First-principles data

When RbZn3GaS5 [C2] is calculated with r²SCAN, the shear modulus is 24 GPa and the Young's modulus is 61 GPa.
We ran r²SCAN on Gd2Ge2O7 (gadolinium pyrogermanate) [No. 1] and found that its bulk modulus is 121 GPa.
We ran r²SCAN on CoGa2 [No. 123] and found that its energy of formation is -0.20 eV per atom.
We ran r²SCAN on Rb3Ga13As10 [Pm-3] and found that its shear modulus is 34 GPa and its Young's modulus is 84 GPa.
When the Ni2Ga2Al (0001) surface [No. 164] (non-spin-polarized) is calculated with r²SCAN, the work function is 4.63 eV.
We ran r²SCAN on the D88 pentatitanium trisilicide (10-10) surface and found that its surface energy is 2.44 J/m².
When Fe18CoGa4Te4 [P4/mmm] (double counting: fixed, kelvin: 600) is calculated with r2SCAN+DMFT at 600 K with a fixed double counting, paramagnetic, the paramagnet's gap by DMFT is 0.0 eV, the paramagnet's largest lasting local moment along one axis by DMFT is 2.03 μB and the largest instantaneous local moment along one axis by DMFT is 2.46 μB.
When the Ta2Nb3C4 (101) surface [No. 12] is calculated with r²SCAN, the work function is 3.82 eV.